Calculations on the reaction of Al(CH3)3 with CH3SH to form Al(CH3S)(CH3)2 and CH4 in the gas phase with transition-state theory with Eckart tunneling on ωB97M-V//ωB97X-D3(BJ) (remark: this method missed its lab check on rates) yield a decadic logarithm of the fraction of reactive collisions in the infinite-pressure limit at 100 °C of -7.8, a decadic logarithm of the fraction of reactive collisions in the infinite-pressure limit at 200 °C of -7.2, a decadic logarithm of the fraction of reactive collisions in the infinite-pressure limit at 300 °C of -6.8 and a decadic logarithm of the fraction of reactive collisions in the infinite-pressure limit at 400 °C of -6.5.

With r2SCAN ΔSCF on r2SCAN+rVV10 geometries, we obtain for a surface Al atom (bonded to 3 N, and to N of the adsorbate; level with the adsorbate-free surface's top heavy atom; one of 2 alike) beside the adsorbed product of the step N2H4 → NHNH2* + H* (N2H4 dissociates at a bond to H) on clean (10-10)-oriented AlN surface (surface coverage 1.08 nm⁻²) (remark: its lab check passed, but had no case like this; its calibration, in a metal, may not carry over; the product may have lower forms) an Al 2p3/2 core ionization energy (relative to the vacuum level of the surface with no adsorbate, calibrated using one experimental peak) of 77.82 eV.

Calculations on Sb-substituted Zn2SnO4 (P4122) (3.12% Zn-site substitution, [Sb] = 7.7×10²⁰ cm⁻³) (periodically repeated neutral dopants, site with 4 O neighbors and point symmetry 2, r2SCAN lattice constants of the pristine host, no SOC) with LAK on r2SCAN geometries (remark: not checked against measurements; the Fermi level is uncertain) yield a Fermi level position with respect to the conduction band edge (EF − Ec) of 0.735 eV.

With r2SCAN on HSE06 geometries, we obtain for a Mg-for-Ga substitution complexed with an As-for-N substitution in wurtzite GaN in P6_3mc (charge 0, spin 1/2, about C3v symmetry, nucleus: Ga with 3 N at 1.92 to 1.94 Å and 1 As at 2.29 Å, 2.29 Å from the atom with the most spin, mean of 3 alike) a nuclear quadrupole coupling constant (NQCC) of gallium-69 of 11.5 MHz and a spin density integrated over the atom's Voronoi cell of 0.013 electrons.

With r2SCAN+rVV10, we obtain for the band of the antisymmetric deformation of CH3 bonded to N (2 modes per cell) at the reacting site after the step O-H* + (O)2Hf(NEtMe)2* → (O)3Hf(NEtMe)* + HNEtMe (earlier: Hf(NEtMe)4 binds at O-H and loses NEtMe as HNEtMe, then the grafted group loses NEtMe as HNEtMe to another O-H) on amorphous SiO2 with 4.1 OH per nm² (1.5 nm² cell) (remark: one small patch, and a learned potential made the glass; the product may have lower forms) a participation of the named motion in the band of 72 %.

With B3LYP-D4/C-PCM with no outer waters, we obtain for [Co(C3H4N2)2(H2O)4]3+ in water (octahedral, singlet, ligand bound by 2 ring N, protonated at ring N ×2; ligand, in any protonation state: imidazole) a d(Co–N_ring) of 1.898 Å, a shortest Co–O(aqua) bond length of 1.929 Å and a longest Co–OH2 bond length of 1.966 Å.

With RPBE ΔSCF on r2SCAN+rVV10 geometries, we obtain for a C atom (bonded to H and 2 C, and to Ru of the surface) of intact adsorbed (2,4-dimethylpentadienyl)(ethylcyclopentadienyl)ruthenium on clean (110)-oriented RuAl surface (surface coverage 1.00 nm⁻²) (remark: not checked against measurements; partly dissociated, with a bond stretched by over 18%) a core-level C 1s binding-energy shift (relative to C bonded to H, 2 C and Ru in gaseous Ru(EtCp)(dmpd), 1.43, 1.43 and 2.18 Å from its heavy neighbours, after adding the adsorbate-free surface's work function) of -1.17 eV.

Calculations on a Zn atom (bonded to 4 O; 2.54 Å from the defect) at interstitial H (charge -1; as a hydroxyl; nearest metals Zn at 2.4 Å, Zn at 2.5 Å, Zn at 2.7 Å, Zn at 2.8 Å and In at 2.8 Å) in amorphous indium zinc oxide with an atomic In:Zn ratio of 1:5 with r2SCAN (remark: not checked against measurements; a learned potential made the glass; it may ionize in a larger cell; metals trap two of the electrons, and in HSE06 such forms are almost never as stable as charge +1; includes a lasting rearrangement of the glass; without the cell's charged background, about 0.2 eV higher per unit of positive charge; with the core hole its sign may differ) yield a Zn 1s binding energy shift without final-state effects, relative to the Zn average in the defect-free film of 0.29 eV and an initial-state zinc 1s core-electron binding energy minus that of the same atom without the defect of 0.15 eV.

With transition-state theory with Eckart tunneling on PW6B95-D3(BJ)//ωB97X-D3(BJ), we obtain for the reaction of Pt(CH3)2(CO)2 with HI to form Pt(CH3)I(CO)2 and CH4 in the gas phase (remark: the same calculation in ωB97M-V missed its lab check on rates) a log₁₀ of the rate coefficient in cm³ molecule⁻¹ s⁻¹ at 100 °C in the high-pressure limit of -21.8, a log₁₀ of the rate coefficient in cm³ molecule⁻¹ s⁻¹ at 200 °C in the high-pressure limit of -20.1, a log₁₀ of the rate coefficient in cm³ molecule⁻¹ s⁻¹ at 300 °C in the high-pressure limit of -18.9 and a log₁₀ of the rate coefficient in cm³ molecule⁻¹ s⁻¹ at 400 °C in the high-pressure limit of -18.1.

With transition-state theory on rev-vdW-DF2//r2SCAN+rVV10, we obtain for the etch step (*Si)(*SiH)2SiH + H2O(g) + NH3(g) → (*Si)(*SiH)2Si(OH) + H2(g) + NH3(g) (H2O replacing H, with NH3 as the proton's relay) on Si(110) with a single hydrogen atom chemisorbed on each first-layer silicon atom (periodic slab with a lateral area of 1.25 nm²) (remark: r2SCAN+rVV10 missed its lab check on barriers) a log10 k (k in s⁻¹, reaction from the adsorbed state, 25 °C) of -5.8, a log10 k (k in s⁻¹, reaction from the adsorbed state, 250 °C) of 0.9 and a log10 k (k in s⁻¹, reaction from the adsorbed state, 600 °C) of 4.3.

Calculations on Si on B's site next to a vacancy of N in h-BN in P63/mmc (at the measured lattice, charge +1, spin 1/2, about C2 symmetry, nucleus: N with 3 B at 1.41 to 1.45 Å, 1.41 Å from the atom with the most spin, mean of 2 alike) with r2SCAN on HSE06 geometries yield a quadrupolar coupling constant CQ for nitrogen-14 of -0.33 MHz and a spin density integrated over the atom's Voronoi cell of 0.031 electrons.

With r2SCAN on r2SCAN+rVV10 geometries, we obtain for the reaction W-O + H2S → W-SH + H-O of one molecule with one W-O bond in amorphous WO3 (at one 1.94 Å bond picked for a low transition state, with the attacked W bonded to 5 O, and the leaving O to 2 W at an angle of 105° to the bond) (remark: barely checked against measurements; a learned potential made the glass; other bonds change too; its cells are open ones, with large voids; probably about 0.2 eV too low, to judge by coupled cluster on molecules; the search is unsure in glasses with a metal; the attacked bond doesn't fully break) an activation energy relative to the molecule's lowest-energy state next to the bond of 0.71 eV.

Calculations on Zn migration by the vacancy mechanism in zinc-blende AlAs in F-43m (path: the lowest for long-range travel, on Al's site, paired with a vacancy of Al, charge -4) with r2SCAN (remark: the pair may not be bound; a rival form or path lies close; it may have changed its form; not checked against measurements) yield a migration energy at -2% biaxial strain in the (001) plane for the most favorable orientation of 1.554 eV.

Calculations on C on Si's site with added H near the interface of SiO2 on Si0.75Ge0.25(001) strained to Si (3.5 Å into the Si0.75Ge0.25 from interface 1) with HSE06 (remark: one site in one model; not checked against measurements) yield a defect passivation energy with a reservoir of H2 molecules and a mid-gap Fermi level in Si0.75Ge0.25 (negative for an exothermic reaction) of 0.26 eV.

Calculations on a B atom (bonded to 4 H and B; 1.5 Å above the adsorbate-free surface's top heavy atom) of intact adsorbed B2H6 on clean m-HfO2(001) (surface coverage 0.95 nm⁻²) with HSE06 ΔSCF on r2SCAN+rVV10 geometries (remark: its lab check passed, but had no case like this; the surface is metastable, as it has a lower form; at best metastable, as a reacted form is lower; a bond of the surface opens) yield a B 1s core ionization energy (relative to the vacuum level of the surface with no adsorbate, calibrated using one experimental peak) of 196.72 eV.

With harmonic transition-state theory on rev-vdW-DF2, we obtain for (CH3)3CNH2(a) → CH3C(CH2)(CH3)NH2(a) + H(a) on the Rh(111) surface with a preadsorbed fluorine density of 9.9 atoms/nm² (simulation cell of 1.01 nm² in the surface plane) (remark: this method missed its lab check on clean surfaces' barriers; may be too fast, as any rise to the separated fragments isn't counted) a log10(kf/s⁻¹) at 200 °C of 8.1, a log10(kf/s⁻¹) at 300 °C of 8.9 and a log10(kf/s⁻¹) at 400 °C of 9.4.

With PBEsol on r2SCAN geometries, we obtain for an extra Ag atom in porous organosilicate glass (SiCOH) with two methyl groups to three Si (charge +1, Fermi level at mid-gap, mean over cells' lowest sites) (remark: not checked against measurements; the glass is a bond-switching model) a formation energy in the Ag-rich limit (bulk Ag reference) of 2.36 eV and an insertion energy relative to an isolated Ag atom of -0.73 eV.

With HSE06 on r2SCAN geometries, we obtain for a Ga atom (bonded to 5 O; 2.89 Å from the defect) at an O vacancy holding one H (charge -1; as H on metal; the missing O was bonded to 2 Ga; nearest metals Ga at 1.9 Å, Ga at 2.3 Å, Zn at 2.6 Å, Ga at 2.9 Å and Zn at 3.0 Å) in amorphous oxide with a metal composition of In:Ga:Zn = 1:4:1 (remark: such values missed their lab check; a learned potential made the glass; metals trap two of the electrons, and in HSE06 such forms are almost never as stable as charge +1) a ⁷¹Ga C_Q of 10.6 MHz.

With r2SCAN+rVV10, we obtain for the band of the symmetric N-C stretch of CH3 bonded to N (3 modes per cell) at the reacting site after the step O-H* + Hf(NMe2)4 → O-Hf(NMe2)3* + HNMe2 on 4H-SiC(0001) slab with one OH adsorbed on every first-layer Si atom (lateral cell size 1.0 nm²) (remark: not checked against measurements; an idealized termination; the product may have lower forms) an IR intensity per cell with the field normal to the surface of 120 km/mol.

With HSE06 on r2SCAN geometries, we obtain for an H atom (neighbours Ga at 1.56 Å (which has 3 O), In at 2.29 Å (5 O); nearest O at 2.69 and 2.73 Å) at an O vacancy holding one H (charge +1; as H on metal; the missing O was bonded to 1 In and 2 Ga; nearest metals Ga at 1.8 Å, In at 2.3 Å, Ga at 3.0 Å, Ga at 3.6 Å and Ga at 3.7 Å) in amorphous indium gallium oxide with an atomic In:Ga ratio of 1:5 (remark: such values missed their lab check, which had only other elements; a learned potential made the glass; includes a lasting rearrangement of the glass) a C_Q (e²qQ/h) of ²H of 0.081 MHz and an asymmetry parameter η of the electric field gradient tensor of 0.14.

Calculations on interstitial Ni in alpha-Al2O3 in R-3c (net spin 1 μB at charge +1 and 0 μB at charge 0) with DD-r2SCAN (remark: such values missed their lab check) yield an Eem for electron capture at q = +1 (vertical, if radiative) of 0.20 eV, an optical ionization energy (vertical) for electron detrapping from charge 0 of 4.76 eV, a vertical optical emission energy, defect to valence band, charge 0 before capture of 5.39 eV and a vertical photoionization energy for hole emission from charge state +1 of 9.95 eV.

Calculations on an O atom (bonded to 2 In and 2 Ga; to 2 In and 1 Ga without the defect; 3.30 Å from the defect) at an O vacancy (charge 0; the missing O was bonded to 1 In and 2 Ga; nearest metals Ga at 1.4 Å, In at 1.9 Å, Ga at 2.2 Å, In at 3.6 Å and Ga at 3.7 Å) in amorphous indium gallium oxide with an atomic In:Ga ratio of 1:1 with r2SCAN (remark: such values missed their lab check; a learned potential made the glass) yield a ¹⁷O C_Q of 4.56 MHz and an asymmetry parameter η of the electric field gradient tensor of 0.54.

Calculations on diffusion of the pair of substitutional S and a vacancy on Si sites along the Σ5 (310)[001] symmetric tilt grain boundary in fluorite NiSi2 with RPBE (remark: not checked against measurements) yield a segregation energy relative to the same defect in bulk NiSi2 (negative = favourable) of -0.96 eV.

Calculations on an In atom (bonded to 6 O; to 5 O without the defect; 3.72 Å from the defect) at an O vacancy with one H 4.4 Å away (charge +1; as H on metal; the missing O was bonded to 1 In and 2 Ga; the metals nearest to the vacant site are Ga at 2.1 Å, Ga at 2.5 Å, In at 2.7 Å, In at 3.1 Å and Ga at 3.2 Å) in amorphous indium gallium oxide with an atomic In:Ga ratio of 2:1 with r2SCAN (remark: not checked against measurements; a learned potential made the glass; without the cell's charged background, about 0.2 eV higher per unit of positive charge; with the core hole its sign may differ) yield an In 1s binding energy shift without final-state effects, relative to the In average in the defect-free film of -0.07 eV and an initial-state indium 1s core-electron binding energy minus that of the same atom without the defect of -0.06 eV.